- molybdenum (110) surface with an ordered (2×1) oxygen adlayer in three-fold hollows at half-monolayer coverage, reaction Ru(EtCp)2 → C14H17Ru* + H* (by C-H scission, on the surface's metal atoms; Ru(EtCp)2 = bis(ethylcyclopentadienyl)ruthenium) at a full inhibitor layer of aniline (bound by aniline → C6H6N* + ½ H2; 3.9 per nm²), 1.82 nm² cell, gas at 10 Pa: transition-state theory on r²SCAN+rVV10 (remark: not checked against measurements; assumes that the H is carried off; with estimated vibrations) log10 of the net rate per site in s⁻¹ at 150 °C, ignoring competing reactions -29.3, log10 of the net rate per site in s⁻¹ at 250 °C, ignoring competing reactions -23.9, log10 of the net rate per site in s⁻¹ at 350 °C, ignoring competing reactions -20.2
- H-covered Ru(0001) (1 ML, fcc sites), reaction Ru(tmm)(CO)3 → C7H5O3Ru* + H* (by C-H scission; Ru(tmm)(CO)3 = tricarbonyl(trimethylenemethane)ruthenium), 1.01 nm² cell, gas at 10 Pa: transition-state theory on optB88-vdW//r²SCAN+rVV10 (remark: r2SCAN+rVV10 missed its lab check on sticking probabilities; another reaction may be faster; assumes that the H is carried off; with estimated vibrations) log10 of the net rate per site in s⁻¹ at 150 °C, ignoring competing reactions -19.1, log10 of the net rate per site in s⁻¹ at 250 °C, ignoring competing reactions -15.6, log10 of the net rate per site in s⁻¹ at 350 °C, ignoring competing reactions -13.3, log10 of the net rate per site in s⁻¹ at 450 °C, ignoring competing reactions -11.5
- amorphous SiO2 with 4.1 OH per nm², carrying the product of O-H* + Mo(MeCp)(CO)2(NO) → O-Mo(CO)2(NO)* + MeCpH, reaction Mo(CO)2(NO)* + H2 → MoH(CO)2(NO)* + H* (with that H on an atom that held the fragment), 1.45 nm² cell, gas at 10 Pa: transition-state theory on ωB97M-V//r²SCAN+rVV10 (remark: not checked against measurements; one patch of a glass that a learned potential made; the product can fall back, so it assumes a further step that takes 1 s; the slab has a lower form; with estimated vibrations) log10 of the net rate per site in s⁻¹ at 150 °C, ignoring competing reactions -15.9, log10 of the net rate per site in s⁻¹ at 250 °C, ignoring competing reactions -14.9, log10 of the net rate per site in s⁻¹ at 350 °C, ignoring competing reactions -14.3, log10 of the net rate per site in s⁻¹ at 450 °C, ignoring competing reactions -13.8
- clean TiN(100) surface, reaction CH3S* + H2 → MeSH + H* at a full inhibitor layer of methanethiol (bound by MeSH → CH3S* + ½ H2; 6.2 per nm²), 1.78 nm² cell, gas at 10 Pa: transition-state theory on rev-vdW-DF2//r²SCAN+rVV10 (remark: r2SCAN+rVV10 missed its lab check on layers' densities and losses; the loss may only thin the layer) log10 of the net rate per site in s⁻¹ at 150 °C, ignoring competing reactions -10.8, log10 of the net rate per site in s⁻¹ at 250 °C, ignoring competing reactions -7.4, log10 of the net rate per site in s⁻¹ at 350 °C, ignoring competing reactions -5.2, log10 of the net rate per site in s⁻¹ at 450 °C, ignoring competing reactions -3.7
- clean tungsten (110) surface, reaction [C5H4N]* + Ru(tmm)(CO)3 → [C5H4N]Ru(tmm)(CO)2* + CO (Ru(tmm)(CO)3 = tricarbonyl(trimethylenemethane)ruthenium) at a full inhibitor layer of pyridine (bound by pyridine → C5H4N* + ½ H2; 4.7 per nm²), 1.48 nm² cell, gas at 10 Pa: transition-state theory on optB88-vdW//r²SCAN+rVV10 (remark: not checked against measurements; from a constrained structure, not a true saddle; other bonds change too; the final products' energy is unknown; with estimated vibrations) log10 of the net rate per site in s⁻¹ at 150 °C, ignoring competing reactions -33.6
- Si0.5Ge0.5(100), with OH on each dimer's Si and H on its Ge, on alternate sides of the row, reaction Ge-H* + Ru(tmm)(CO)3 → Ge-Ru(CO)3(tmm·H)* (Ru(tmm)(CO)3 = tricarbonyl(trimethylenemethane)ruthenium) at a full inhibitor layer of (dimethylamino)trimethylsilane (bound by SiMe3(NMe2) + H* → SiC3H9* + C2H7N; 3.3 per nm²), less one molecule per cell,, 1.22 nm² cell, gas at 10 Pa: transition-state theory on rev-vdW-DF2//r²SCAN+rVV10 (remark: not checked against measurements; from a constrained structure, not a true saddle; one random arrangement of the alloy; the product can fall back, so it assumes a further step that takes 1 s; with estimated vibrations) log10 of the net rate per site in s⁻¹ at 150 °C, ignoring competing reactions -28.1, log10 of the net rate per site in s⁻¹ at 250 °C, ignoring competing reactions -25.5, log10 of the net rate per site in s⁻¹ at 350 °C, ignoring competing reactions -23.7
- native oxide of Co metal (wurtzite CoO(0001) model, 5.7 bridging OH groups per nm²), reaction O-H* + Mo(C6H6)2 → O-Mo(C6H6)(C6H6·H)*, 1.40 nm² cell, gas at 10 Pa: transition-state theory on HSE06-D3(BJ)//r²SCAN+rVV10 (remark: r2SCAN+rVV10 missed its lab check on sticking probabilities; a lower path may exist; a structure isn't fully relaxed; the product can fall back, so it assumes a further step that takes 1 s; with estimated vibrations) log10 of the net rate per site in s⁻¹ at 150 °C, ignoring competing reactions -14.2, log10 of the net rate per site in s⁻¹ at 250 °C, ignoring competing reactions -13.9, log10 of the net rate per site in s⁻¹ at 350 °C, ignoring competing reactions -13.8, log10 of the net rate per site in s⁻¹ at 450 °C, ignoring competing reactions -13.6
- (110)-oriented silicon terminated with one hydrogen per topmost surface atom, reaction Si-H* + RuCp2 → Si-Ru(C5H5)* + CpH (RuCp2 = bis(cyclopentadienyl)ruthenium), 1.25 nm² cell, gas at 10 Pa: transition-state theory on r²SCAN+rVV10 (remark: this method missed its lab check on sticking probabilities; other bonds change too) log10 of the net rate per site in s⁻¹ at 150 °C, ignoring competing reactions -22.5, log10 of the net rate per site in s⁻¹ at 250 °C, ignoring competing reactions -18.0, log10 of the net rate per site in s⁻¹ at 350 °C, ignoring competing reactions -14.9, log10 of the net rate per site in s⁻¹ at 450 °C, ignoring competing reactions -12.7
- AlN(0001), with NH2 on three in four of the top Al atoms and NH3 on the rest, reaction Mo(PhEt)2 → Mo(PhEt)* + PhEt (Mo(PhEt)2 = bis(ethylbenzene)molybdenum), 1.00 nm² cell, gas at 10 Pa: transition-state theory on optB88-vdW//r²SCAN+rVV10 (remark: r2SCAN+rVV10 missed its lab check on sticking probabilities; a higher saddle may lie on the way; a lower path may exist; a structure isn't fully relaxed; an unconfirmed saddle; from a constrained structure, not a true saddle; the polar slab has an unscreened field) log10 of the net rate per site in s⁻¹ at 150 °C, ignoring competing reactions -10.2, log10 of the net rate per site in s⁻¹ at 250 °C, ignoring competing reactions -8.2, log10 of the net rate per site in s⁻¹ at 350 °C, ignoring competing reactions -6.8
- a-HfO$_2$ with a surface OH coverage of 6.7 per nm², reaction O-H* + HfCp(NMe2)3 → O-Hf(C5H5)(NMe2)2* + HNMe2 (HfCp(NMe2)3 = (cyclopentadienyl)tris(dimethylamido)hafnium) at a full inhibitor layer of 1,2,4-triazole (bound by triazole + OH* → C2H2N3* + H2O; 4.2 per nm²), 1.19 nm² cell, gas at 10 Pa: transition-state theory on optB88-vdW//r²SCAN+rVV10 (remark: not checked against measurements; a surface atom is drawn up, over an unknown barrier; from a constrained structure, not a true saddle; one patch of a glass that a learned potential made; with estimated vibrations) log10 of the net rate per site in s⁻¹ at 150 °C, ignoring competing reactions -22.5, log10 of the net rate per site in s⁻¹ at 250 °C, ignoring competing reactions -19.5, log10 of the net rate per site in s⁻¹ at 350 °C, ignoring competing reactions -17.5
- bare C54-TiSi2(001), reaction HfCp(OMe)3 → C8H13HfO3* + H* (by C-H scission; HfCp(OMe)3 = (cyclopentadienyl)trimethoxohafnium), 1.57 nm² cell, gas at 10 Pa: transition-state theory on rev-vdW-DF2//r²SCAN+rVV10 (remark: this method missed its lab check on sticking probabilities; assumes that the H is carried off; other bonds change too; the slab has a lower form) log10 of the net rate per site in s⁻¹ at 150 °C, ignoring competing reactions 3.7, log10 of the net rate per site in s⁻¹ at 250 °C, ignoring competing reactions 4.1, log10 of the net rate per site in s⁻¹ at 350 °C, ignoring competing reactions 4.1, log10 of the net rate per site in s⁻¹ at 450 °C, ignoring competing reactions 4.0
- bare Cu(111), reaction [C6H6O3P]* + HfCl4 → Cl* + [C6H6O3P]HfCl3* at a full inhibitor layer of phenylphosphonic acid (bound by PhPO3H2 → PC6H6O3* + ½ H2; 4.7 per nm²), 1.48 nm² cell, gas at 10 Pa: transition-state theory on optB88-vdW//r²SCAN+rVV10 (remark: not checked against measurements; a higher saddle may lie on the way; from a constrained structure, not a true saddle; includes a rearrangement of the surface; the product can fall back, so it assumes a further step that takes 1 s; with estimated vibrations) log10 of the net rate per site in s⁻¹ at 150 °C, ignoring competing reactions -17.7, log10 of the net rate per site in s⁻¹ at 250 °C, ignoring competing reactions -16.8, log10 of the net rate per site in s⁻¹ at 350 °C, ignoring competing reactions -16.2
- non-crystalline Ta$_2$O$_5$ (OH coverage 4.7 nm⁻²) carrying the Ru(chd)(CO)$_2$* fragment of Ru(chd)(CO)$_3$ → Ru(chd)(CO)$_2$* + CO, reaction Ru(chd)(CO)2* + H2 → Ru(chd)(CO)(H2)* + CO, 1.27 nm² cell, gas at 10 Pa: transition-state theory on ωB97M-V//r²SCAN+rVV10 (remark: not checked against measurements; one patch of a glass that a learned potential made; the ligand could probably leave far faster unaided; the precursor's own reaction is doubtful; the slab has a lower form; with estimated vibrations) log10 of the net rate per site in s⁻¹ at 150 °C, ignoring competing reactions -13.4, log10 of the net rate per site in s⁻¹ at 250 °C, ignoring competing reactions -10.1, log10 of the net rate per site in s⁻¹ at 350 °C, ignoring competing reactions -7.9, log10 of the net rate per site in s⁻¹ at 450 °C, ignoring competing reactions -6.2
- amorphous MoO$_3$ with 4.1 × 10¹⁴ OH/cm² (model of Mo native oxide), reaction [C6H6N]* + Ru(EtCp)2 → EtCp* + [C6H6N]Ru(EtCp) (Ru(EtCp)2 = bis(ethylcyclopentadienyl)ruthenium) at a full inhibitor layer of aniline (bound by aniline + OH* → C6H6N* + H2O; 2.7 per nm²), 1.46 nm² cell, gas at 10 Pa: transition-state theory on r²SCAN+rVV10 (remark: not checked against measurements; a structure isn't fully relaxed; from a constrained structure, not a true saddle; one patch of a glass that a learned potential made; the product can fall back, so it assumes a further step that takes 1 s; with estimated vibrations) log10 of the net rate per site in s⁻¹ at 150 °C, ignoring competing reactions -26.4, log10 of the net rate per site in s⁻¹ at 250 °C, ignoring competing reactions -22.6, log10 of the net rate per site in s⁻¹ at 350 °C, ignoring competing reactions -18.5
- (0001) surface of β-Si$_3$N$_4$ with 6.0 OH and 6.0 NH groups per square nanometre, reaction N-H* + Ru(C6H6)(chd) → N-Ru(C6H6)(chd·H)* (Ru(C6H6)(chd) = (benzene)(1,3-cyclohexadiene)ruthenium), 1.50 nm² cell, gas at 10 Pa: transition-state theory on HSE06-D3(BJ)//r²SCAN+rVV10 (remark: r2SCAN+rVV10 missed its lab check on sticking probabilities; a higher saddle may lie on the way; a lower path may exist; a spin crossing wasn't calculated; other bonds change too; the path runs on past a lower product; the product can fall back, so it assumes a further step that takes 1 s; the saddle may be that of another motion; the slab has a lower form; with estimated vibrations) log10 of the net rate per site in s⁻¹ at 150 °C, ignoring competing reactions -38.0, log10 of the net rate per site in s⁻¹ at 250 °C, ignoring competing reactions -33.6, log10 of the net rate per site in s⁻¹ at 350 °C, ignoring competing reactions -30.5, log10 of the net rate per site in s⁻¹ at 450 °C, ignoring competing reactions -28.3
- amorphous Al2O3 with 7.2 OH per nm², carrying the product of O-H* + MoOF4 → O-MoOF3* + HF, reaction MoOF3* + H2 → MoHF3(OH)*, 1.11 nm² cell, gas at 10 Pa: transition-state theory on ωB97M-V//r²SCAN+rVV10 (remark: not checked against measurements; a lower path may exist; one patch of a glass that a learned potential made; the product can fall back, so it assumes a further step that takes 1 s; the slab has a lower form; with estimated vibrations) log10 of the net rate per site in s⁻¹ at 150 °C, ignoring competing reactions -23.8, log10 of the net rate per site in s⁻¹ at 250 °C, ignoring competing reactions -20.6, log10 of the net rate per site in s⁻¹ at 350 °C, ignoring competing reactions -19.2, log10 of the net rate per site in s⁻¹ at 450 °C, ignoring competing reactions -18.2